Computed values

Crystal; Space group; Method; Result
Mg6Co16Si7; Fm-3m; r2SCAN meta-GGA; "cobalt 3d density of states at the Fermi energy per eV per cobalt atom 0.87; silicon 3p density of states at the Fermi energy per eV per silicon atom 0.21"
IrCu₄Zn; Cmmm; r2SCAN meta-GGA; "iridium 5d density of states at the Fermi energy per eV per iridium atom 0.82; copper 3d density of states at the Fermi energy per eV per copper atom 0.13; zinc 3d density of states at the Fermi energy per eV per zinc atom 0.010"
MnAu₁₂Al₆; R3̄; r2SCAN meta-GGA; "manganese 3d density of states at the Fermi energy per eV per manganese atom 0.18; gold 5d density of states at the Fermi energy per eV per gold atom 0.077; aluminum 3p density of states at the Fermi energy per eV per aluminum atom 0.38"
HfVAl; Imma; r2SCAN meta-GGA; "hafnium 5d density of states at the Fermi energy per eV per hafnium atom 1.20; vanadium 3d density of states at the Fermi energy per eV per vanadium atom 0.63; aluminum 3p density of states at the Fermi energy per eV per aluminum atom 0.17"
Ti2VAl; Fm-3m; r2SCAN meta-GGA; "titanium 3d density of states at the Fermi energy per eV per titanium atom 0.57; vanadium 3d density of states at the Fermi energy per eV per vanadium atom 0.65; aluminum 3p density of states at the Fermi energy per eV per aluminum atom 0.082"
YNi₄Si; Cmmm; r2SCAN meta-GGA; "yttrium 4d density of states at the Fermi energy per eV per yttrium atom 0.43; nickel 3d density of states at the Fermi energy per eV per nickel atom 0.54; silicon 3p density of states at the Fermi energy per eV per silicon atom 0.37"
VPdPt; Cmcm; r2SCAN meta-GGA; "vanadium 3d density of states at the Fermi energy per eV per vanadium atom 0.67; palladium 4d density of states at the Fermi energy per eV per palladium atom 0.36; platinum 5d density of states at the Fermi energy per eV per platinum atom 0.25"
Ca₂La₃Rh₂; C2/m; r2SCAN meta-GGA; "calcium 3d density of states at the Fermi energy per eV per calcium atom 0.37; lanthanum 5d density of states at the Fermi energy per eV per lanthanum atom 0.76; lanthanum 4f density of states at the Fermi energy per eV per lanthanum atom 0.054; rhodium 4d density of states at the Fermi energy per eV per rhodium atom 0.16"
YPd8In2; C2/m; r2SCAN meta-GGA; "yttrium 4d density of states at the Fermi energy per eV per yttrium atom 0.45; palladium 4d density of states at the Fermi energy per eV per palladium atom 0.27; indium 5s density of states at the Fermi energy per eV per indium atom 0.11; indium 5p density of states at the Fermi energy per eV per indium atom 0.41"
Ba3Ga2Sn7; P2/m; r2SCAN meta-GGA; "barium 5d density of states at the Fermi energy per eV per barium atom 0.39; gallium 4s density of states at the Fermi energy per eV per gallium atom 0.12; gallium 4p density of states at the Fermi energy per eV per gallium atom 0.14; tin 5s density of states at the Fermi energy per eV per tin atom 0.086; tin 5p density of states at the Fermi energy per eV per tin atom 0.41"
ZrPtZn₃; P2₁/m; r2SCAN meta-GGA; "zirconium 4d density of states at the Fermi energy per eV per zirconium atom 1.27; platinum 5d density of states at the Fermi energy per eV per platinum atom 0.25; zinc 3d density of states at the Fermi energy per eV per zinc atom 0.014"
SrIr2Al9; P6/mmm; r2SCAN meta-GGA; "strontium 4d density of states at the Fermi energy per eV per strontium atom 0.14; iridium 5d density of states at the Fermi energy per eV per iridium atom 0.090; aluminum 3p density of states at the Fermi energy per eV per aluminum atom 0.10"
Y₄ZnSe₂S; P2/m; r2SCAN meta-GGA; "yttrium 4d density of states at the Fermi energy per eV per yttrium atom 0.50; zinc 3d density of states at the Fermi energy per eV per zinc atom 0.011; selenium 4p density of states at the Fermi energy per eV per selenium atom 0.081; sulfur 3p density of states at the Fermi energy per eV per sulfur atom 0.037"
CuGeP₂; I4̄2d; r2SCAN meta-GGA; "copper 3d density of states at the Fermi energy per eV per copper atom 0.45; germanium 4s density of states at the Fermi energy per eV per germanium atom 0.022; germanium 4p density of states at the Fermi energy per eV per germanium atom 0.13; phosphorus 3p density of states at the Fermi energy per eV per phosphorus atom 0.70"
Sr2YbCu2O4Cl2; I4/mmm; r²SCAN+U; "strontium 4d density of states at the Fermi energy per eV per strontium atom 0.012; ytterbium 5d density of states at the Fermi energy per eV per ytterbium atom 0.004; ytterbium 4f density of states at the Fermi energy per eV per ytterbium atom 4.72; copper 3d density of states at the Fermi energy per eV per copper atom 0.20; oxygen 2p density of states at the Fermi energy per eV per oxygen atom 0.11; chlorine 3p density of states at the Fermi energy per eV per chlorine atom 0.001"
Mg4Pt7Ga6; Im-3m; r2SCAN meta-GGA; "platinum 5d density of states at the Fermi energy per eV per platinum atom 0.17; gallium 4s density of states at the Fermi energy per eV per gallium atom 0.070; gallium 4p density of states at the Fermi energy per eV per gallium atom 0.44"